Ag1 Al1 Y1 (P6_3/mmc); PBEsol; volume: 21 Å3/atom
Si1 U3 (I4/mmm), initial structure: C2/m; PBEsol; near-Fermi-level density of states (DOS, window half-width ≈ 0.2 eV): 2.083 states/eV per atom; total energy with respect to the Fmmm structure: 0.000 meV per atom
WMoS3Se, sheet, +2% uniaxial strain in its plane, at right angles to a shortest lattice vector, other dimensions held; r²SCAN (remark: without LO-TO splitting); ω_max(Γ): 438 1/cm
Ni1 Pd1 Zr4 (I422); r²SCAN; volume: 19 Å3/atom